Simulation summary

| Formula | Space group | System | Method | Nearest-neighbour Gd–Se distance, charge state +1 [Å] | Gd dopant offset from the lattice site at q = +1 [Å] |
|---|---|---|---|---|---|
| rock-salt PbSe | Fm-3m | Gd-on-Pb substitution | DD-RSH-CAM | 2.92 | 0.00 |